Simulation summary

[r²SCAN+rVV10] interstitial H near the interface of amorphous HfO2 on monolayer MoS2, 4.3 Å into the amorphous HfO2 from interface 1, bonded to 1 Hf + 1 O at charge +1, bonded to 2 Hf at charge -1 (remark: one site in one model; one charge is only metastable; its depth differs with its charge; the same calculation in HSE06 missed its lab check): trap energy above the valence band of 1L MoS2, +1/-1 transition = 2.36 eV
[r²SCAN+rVV10] an O vacancy near the interface of amorphous SiO2 on monolayer MoS2, 2.7 Å into the amorphous SiO2 from interface 1, at a site bonded to 2 Si (remark: one site in one model; a metastable level in HSE06; not converged with the cell's size; the same calculation in HSE06 missed its lab check): trap energy above the valence band of 1L MoS2, +2/+1 transition = 0.04 eV
[r²SCAN+rVV10] S on O's site near the interface of amorphous Al2O3 on monolayer MoS2, a-Al2O3 side, 1.0 Å from interface 1, site with 3 Al nearest neighbors (remark: one site in one model; a metastable level in HSE06; includes a wider rearrangement of the stack; not converged with the cell's size; the same calculation in HSE06 missed its lab check): trap energy above the valence band of 1L MoS2, +2/+1 transition = 0.46 eV, trap energy above the valence band of 1L MoS2, +1/0 transition = 0.26 eV